Task: estimate the HSE06 result for a Si vacancy near the interface of SiO2 on Si(001) under 1.5% biaxial compression (7.7 Å deep on the Si side of interface 1, 4 Si bonds at the site) (remark: one site in one model; this method missed its lab check).
Answer: A_iso(29Si) of the atom with the highest spin population, q = +1 -296.9 MHz

Task: estimate the HSE06 result for an O vacancy close to the interface between SiO2 and 4H-SiC(11-20) (2-coordinated site (all Si) in amorphous SiO2, 2.2 Å away from interface 2) (remark: one site in one model; this method missed its lab check).
Answer: A_iso(29Si) of the atom with the highest spin population, q = +1 -899.9 MHz